DFT results

Formula; Case; Method; Remark; ²H quadrupole coupling C_Q (eQV_zz/h) [MHz]; Asymmetry ηQ of the quadrupole coupling tensor
a-InGaZnO₄ model prepared by cooling at 3 K/ps; "H atom (of a hydroxyl; nearest O at 0.980 and 2.13 Å; its O has Ga at 1.91 Å (which has 4 O), Ga at 1.93 Å (4 O)) at interstitial H (charge -1; as a hydroxyl; nearest metals Ga at 2.4 Å, Ga at 2.4 Å, Zn at 2.6 Å, Ga at 3.2 Å and Ga at 3.3 Å)"; HSE06 on r²SCAN geometries; "such values missed their lab check, which had only other elements; a learned potential made the glass; it may ionize in a larger cell; metals trap two of the electrons, and in HSE06 such forms are almost never as stable as charge +1"; 0.258; 0.10
amorphous In-Ga oxide (In:Ga = 3:1); "H atom (neighbours Ga at 1.69 Å (which has 4 O), In at 2.01 Å (5 O); nearest O at 2.37 and 2.47 Å) at interstitial H (charge -1; as H on metal; nearest metals Ga at 1.7 Å, In at 2.0 Å, Ga at 2.6 Å, In at 3.6 Å and Ga at 3.7 Å)"; LAK on r²SCAN geometries; "such values missed their lab check, which had only other elements; a learned potential made the glass; usually not the lowest form at this charge"; 0.051; 0.38
a-In–Ga–Zn–O with cation ratio In:Ga:Zn = 1:3:2; "H atom (neighbours Ga at 1.57 Å (which has 3 O), Zn at 2.08 Å (4 O); nearest O at 2.53 and 2.82 Å) at an O vacancy holding one H (charge +1; as H on metal; the missing O was bonded to 2 Ga and 1 Zn; nearest metals Ga at 1.8 Å, Zn at 2.0 Å, Ga at 2.8 Å, Zn at 3.3 Å and Ga at 3.5 Å)"; r2SCAN; "such values missed their lab check, which had only other elements; a learned potential made the glass; includes a lasting rearrangement of the glass"; 0.079; 0.14
In-Ga-O in the amorphous phase (In:Ga at. ratio 1:1); "H atom (neighbours In at 1.80 Å (which has 4 O), Ga at 1.92 Å (4 O); nearest O at 2.51 and 2.69 Å; H at 2.05 Å) at an O vacancy holding two H (charge 0; as two H on metals; the missing O was bonded to 2 In and 2 Ga; nearest metals Ga at 2.2 Å, Ga at 2.2 Å, In at 2.3 Å, In at 2.8 Å and In at 3.4 Å)"; LAK on r²SCAN geometries; "such values missed their lab check, which had only other elements; a learned potential made the glass"; 0.063; 0.15
a-In–Ga–Zn–O with cation ratio In:Ga:Zn = 2:3:1; "H atom (of a hydroxyl; nearest O at 1.008 and 1.54 Å; its O has Ga at 2.03 Å (which has 6 O), Zn at 2.12 Å (5 O), In at 2.20 Å (6 O)) at interstitial H (charge -1; as a hydroxyl; nearest metals Zn at 2.3 Å, Zn at 2.4 Å, In at 2.6 Å, Ga at 2.6 Å and Ga at 2.7 Å)"; r2SCAN; "such values missed their lab check, which had only other elements; a learned potential made the glass; metals trap two of the electrons, and in HSE06 such forms are almost never as stable as charge +1; includes a lasting rearrangement of the glass"; 0.169; 0.07
amorphous In-Ga oxide (In:Ga = 1:2); "H atom (of a hydroxyl; nearest O at 0.975 and 2.26 Å; its O has Ga at 1.88 Å (which has 4 O), In at 2.21 Å (5 O)) at interstitial H (charge -1; as a hydroxyl; nearest metals Ga at 2.4 Å, Ga at 2.5 Å, Ga at 2.8 Å, In at 2.9 Å and In at 3.2 Å)"; r2SCAN; "such values missed their lab check, which had only other elements; a learned potential made the glass; metals trap two of the electrons, and in HSE06 such forms are almost never as stable as charge +1; includes a lasting rearrangement of the glass"; 0.266; 0.07
In-Ga-O in the amorphous phase (In:Ga at. ratio 2:1); "H atom (neighbours Ga at 1.57 Å (which has 3 O); nearest O at 2.52 and 2.53 Å) at interstitial H (charge -1; as H on metal; nearest metals Ga at 1.6 Å, In at 2.5 Å, In at 2.8 Å, In at 3.0 Å and Ga at 3.2 Å)"; HSE06 on r²SCAN geometries; "such values missed their lab check, which had only other elements; a learned potential made the glass; usually not the lowest form at this charge"; 0.071; 0.12
a-In–Ga–Zn–O with cation ratio In:Ga:Zn = 2:1:3; "H atom (of a hydroxyl; nearest O at 0.970 and 2.23 Å; its O has Zn at 1.95 Å (which has 4 O), Zn at 2.03 Å (5 O), In at 2.40 Å (5 O)) at interstitial H (charge -1; as a hydroxyl; nearest metals Zn at 2.5 Å, Zn at 2.5 Å, In at 2.7 Å, Ga at 2.7 Å and Zn at 3.2 Å)"; HSE06 on r²SCAN geometries; "such values missed their lab check, which had only other elements; a learned potential made the glass; it may ionize in a larger cell; metals trap two of the electrons, and in HSE06 such forms are almost never as stable as charge +1"; 0.288; 0.05
amorphous In-Ga-Zn oxide (In:Ga:Zn = 5:1:6); "H atom (neighbours Zn at 1.58 Å (which has 3 O), In at 2.24 Å (3 O); nearest O at 2.40 and 2.73 Å) at an O vacancy with one H 3.7 Å away (charge -1; as H on metal; the missing O was bonded to 2 In and 2 Zn; the metals nearest to the vacant site are Zn at 1.8 Å, In at 2.0 Å, Zn at 2.3 Å, In at 2.7 Å and In at 3.4 Å)"; LAK on r²SCAN geometries; "such values missed their lab check, which had only other elements; a learned potential made the glass; it may ionize in a larger cell; metals trap two of the electrons, and in HSE06 such forms are almost never as stable as charge +1"; 0.060; 0.31
Ga-Zn-O in the amorphous phase (Ga:Zn at. ratio 5:1); "H atom (of a hydroxyl; nearest O at 0.982 and 1.83 Å; its O has Ga at 1.85 Å (which has 4 O), Zn at 2.12 Å (4 O)) at interstitial H (charge +1; as a hydroxyl; nearest metals Ga at 2.3 Å, Zn at 2.4 Å, Zn at 2.8 Å, Ga at 3.0 Å and Ga at 3.3 Å)"; HSE06 on r²SCAN geometries; "such values missed their lab check, which had only other elements; a learned potential made the glass"; 0.240; 0.11
In-Zn-O in the amorphous phase (In:Zn at. ratio 5:1); "H atom (neighbours In at 1.87 Å (which has 5 O), In at 1.94 Å (5 O), In at 2.33 Å (5 O); nearest O at 2.37 and 2.40 Å) at interstitial H (charge -1; as H on metal; nearest metals In at 1.9 Å, In at 1.9 Å, In at 2.3 Å, In at 3.0 Å and Zn at 3.6 Å)"; r2SCAN; "such values missed their lab check, which had only other elements; a learned potential made the glass; usually not the lowest form at this charge"; -0.039; 0.75
a-In–Ga–Zn–O with cation ratio In:Ga:Zn = 3:1:1; "H atom (neighbours In at 1.92 Å (which has 5 O), In at 2.01 Å (5 O); nearest O at 2.64 and 2.66 Å) at an O vacancy holding one H (charge +1; as H on metal; the missing O was bonded to 3 In and 1 Zn; nearest metals In at 2.1 Å, In at 2.2 Å, Zn at 2.6 Å, In at 2.7 Å and Zn at 2.9 Å)"; r2SCAN; "such values missed their lab check, which had only other elements; a learned potential made the glass; the sign means little, as η is near 1"; 0.029; 0.91